DFT results

According to GGA-PBEsol, NZr (P63/mmc, no. 194) ((0001) biaxial strain, ε = -1.6%) (remark: doubtful) has a mean Fermi velocity of 4.882 10⁵ m/s.
According to LDA+SOC, MgPb (P-6m2, no. 187) (remark: doubtful) has a mean Fermi velocity of 10.64 10⁵ m/s.
According to r²SCAN+rVV10, EuGeN2 (P3m1, no. 156) has a mean Fermi velocity of 1.380 10⁵ m/s and a largest spin moment on one atom of 6.310 μB.
At the r²SCAN+rVV10 level, EuTe (Fm-3m, no. 225) shows a mean Fermi velocity of 1.539 10⁵ m/s and a largest spin moment on one atom of 6.557 μB. Experimentally, EuTe (Fm-3m) has an ordered moment of 6.94 μB (NaCl type, for Eu, extrapolated to 0 K).
According to GGA-PBEsol, AgCuIn (P3m1, no. 156) (remark: doubtful) has a mean Fermi velocity of 9.879 10⁵ m/s.
At the r²SCAN level, CuNi (P-6m2, no. 187) (in the NiPt lattice) shows a mean Fermi velocity of 3.324 10⁵ m/s and a largest spin moment on one atom of 0.557 μB.
At the r²SCAN level, AuAg (Pm-3m) (remark: doubtful) shows a mean Fermi velocity of 12.23 10⁵ m/s.
According to DFT-LDA, LaPb3 (Pm-3m) (remark: doubtful) has a mean Fermi velocity of 5.098 10⁵ m/s.
According to r²SCAN, L12 Ni3Si ((001) biaxial strain, ε = +2%) has a mean Fermi velocity of 1.783 10⁵ m/s, an energy relative to the unstrained cell of 7.772 meV/atom and a mean in-plane stress, positive in tension of 5.981 GPa.
According to GGA-PBEsol, N2TiW (P4/mmm, no. 123) (remark: doubtful) has a mean Fermi velocity of 6.487 10⁵ m/s.
At the GGA-PBE level, Ag3Pt (Pm-3m, no. 221) shows a mean Fermi velocity of 8.540 10⁵ m/s, a Drude plasma energy (mean over directions) of 6.771 eV and a resistivity times mean free path, ρλ (mean over directions) of 10.66 10⁻¹⁶ Ω m².
At the DFT-LDA level, CoFeNi2 (Cm, no. 8) ((001) biaxial strain, ε = +3%) shows a mean Fermi velocity of 2.444 10⁵ m/s, a spin polarisation near the Fermi level of -63.18 %, a largest spin moment on one atom of 2.420 μB, an energy relative to the unstrained cell of 19.68 meV/atom and a mean in-plane stress, positive in tension of 9.673 GPa.
At the SCAN level, SnSbCl (P3m1) shows a mean Fermi velocity of 3.157 10⁵ m/s.
At the GGA-PBEsol level, rock-salt AgF shows a mean Fermi velocity of 2.160 10⁵ m/s.
At the PW91 level, HfSi2Zr (Pmmm, no. 47) (in the ZrTiSi2 lattice) shows a mean Fermi velocity of 5.523 10⁵ m/s.
At the revPBE level, AsBInSb (R3m, no. 160) (remark: doubtful) shows a mean Fermi velocity of 10.73 10⁵ m/s.
According to r²SCAN, MnFeTe2 (P-3m1) has a mean Fermi velocity of 4.094 10⁵ m/s and a largest spin moment on one atom of 3.994 μB.
At the GGA-PBEsol level, ZrSe2 (Fm-3m) shows a mean Fermi velocity of 3.434 10⁵ m/s.
According to GGA-PBEsol, BiCuInSn (P3m1, no. 156) (remark: doubtful) has a mean Fermi velocity of 8.450 10⁵ m/s.
At the GGA-PBEsol level, δ-NTa (Fm-3m, no. 225) shows a mean Fermi velocity of 10.02 10⁵ m/s.
At the r²SCAN level, Ru (Fm-3m) (at 4 GPa) (remark: doubtful) shows a mean Fermi velocity of 7.152 10⁵ m/s.
According to r²SCAN, BiPb (R-3m) has a mean Fermi velocity of 13.17 10⁵ m/s.
According to GGA-PBEsol, Hf2OSi (R-3m, no. 166) has a mean Fermi velocity of 3.692 10⁵ m/s.
According to GGA-PBEsol, HfN (P63/mmc, no. 194) (at p = 10 GPa) (remark: doubtful) has a mean Fermi velocity of 5.205 10⁵ m/s.